Crystal & System & Theory & Remark & Lower limit of lg(r_TiN(100)/r_SiO$_2$) at 150 °C & Lower limit of lg(r_TiN(100)/r_SiO$_2$) at 250 °C & Lower limit of lg(r_TiN(100)/r_SiO$_2$) at 350 °C & log10 of the TiN(100)/SiO$_2$ uptake rate ratio, upper limit, at 150 °C & log10 of the TiN(100)/SiO$_2$ uptake rate ratio, upper limit, at 250 °C & log10 of the TiN(100)/SiO$_2$ uptake rate ratio, upper limit, at 350 °C \\
\hline
bare TiN(100) versus amorphous SiO2 with 4.1 OH per nm² & initial uptake of tricarbonyl(trimethylenemethane)ruthenium after the inhibitor CF3COOH (100 Pa; a layer with a one-molecule gap in each cell wherever it stays), precursor at 10 Pa & transition-state theory on rev-vdW-DF2//r²SCAN+rVV10 (no better than guessing on published processes) & this method missed its lab check on sticking probabilities; first steps on ideal surfaces, not a film's selectivity; one patch of a glass that a learned potential made; the limits are for a further step that takes 1 s or no time; the reference surface relaxed to a lower form; the slab has a lower form; this approach missed its lab check on selectivity; uptake on TiN(100) is rough & -19.6 & -18.4 & -17.3 & -8.8 & -5.1 & -2.4 \\